Calculated properties

DFT-LDA predicts that a slab cut parallel to the (100) plane of H2INa3 (thickness ≈ 9 Å, indices referred to the ordered cell, Rb substituted for the outermost Na) has an IP of 4.0 eV. BLYP gives a (110)-oriented surface of tetragonal Cd2SeTe [No. 122] (t_film = 6.7 Å) an IP of 5.3 eV.